Simulation summary

Formula	Symmetry	Method	Calculated electronic band gap [eV]
monoclinic tantalum silver nitride (Ta12Ag6N5)	#12	PBEsol	0.00